First-principles data

[PET-MAD-S 1.6 (machine-learned potential)] Tl2ZnTiS4 [C2/m]: compression modulus = 35 GPa
[EAM (force field)] FeCoNi2 [P-3m1]: compression modulus = 163 GPa